HSE predicts that Cl8H2SbTl in P-1 has a theoretical smallest direct band-gap energy E_g,dir of 3.22 eV, a theoretical E_gap with SO coupling of 3.18 eV and a theoretical minimum direct band gap with spin-orbit coupling of 3.22 eV.
HSE gives Cl6PbV2 in P-31m a theoretical smallest direct band-gap energy E_g,dir of 3.44 eV and a theoretical E_gap with SO coupling of 2.71 eV.
HSE gives CsRbPtH2 in R3m a theoretical smallest direct band-gap energy E_g,dir of 3.37 eV, a theoretical E_gap with SO coupling of 3.01 eV and a theoretical minimum direct band gap with spin-orbit coupling of 3.05 eV.
HSE gives InMn2O5 in Pbam a theoretical smallest direct band-gap energy E_g,dir of 2.84 eV.
HSE gives CuFO3V in P-1 a theoretical smallest direct band-gap energy E_g,dir of 3.65 eV.
HSE gives Cl8KNpSn2 in P-1 a theoretical smallest direct band-gap energy E_g,dir of 3.32 eV.
r²SCAN+rVV10 predicts that Fr2TlAs in Amm2 has a theoretical smallest direct band-gap energy E_g,dir of 0.34 eV, a theoretical E_gap with SO coupling of 0.22 eV and a theoretical minimum direct band gap with spin-orbit coupling of 0.23 eV.
HSE predicts that Al2SSe3Zn in P1 has a theoretical smallest direct band-gap energy E_g,dir of 3.47 eV and a theoretical E_gap with SO coupling of 3.40 eV.
GW (G0W0@r²SCAN) predicts that Ge(TeO3)2 in P21/c has a theoretical smallest direct band-gap energy E_g,dir of 6.30 eV, a quasiparticle residue at the top of the valence band of 0.78, a CBM quasiparticle weight Z of 0.82, a theoretical E_gap with SO coupling of 6.14 eV and a theoretical minimum direct band gap with spin-orbit coupling of 6.23 eV.
r²SCAN gives ordered K1.5Na0.5BeH4 in P-3m1 a theoretical smallest direct band-gap energy E_g,dir of 5.48 eV.
HSE gives CeCu2GdO2Se2 in P4mm a theoretical smallest direct band-gap energy E_g,dir of 2.39 eV.
HSE predicts that CaWON2 in P1 has a theoretical smallest direct band-gap energy E_g,dir of 1.76 eV, a theoretical E_gap with SO coupling of 1.62 eV and a theoretical minimum direct band gap with spin-orbit coupling of 1.75 eV.